{"formula": "gas-phase dissociative ionization e⁻ + FeCpEt(CO) → FeCpEt + CO⁺ + 2 e⁻", "xc": "B2GP-PLYP-D3(BJ)//ωB97X-D3(BJ)", "remark": "not checked against measurements; a ground state's spin is unsure", "thermodynamic threshold energy at 0 K [eV]": 15.55}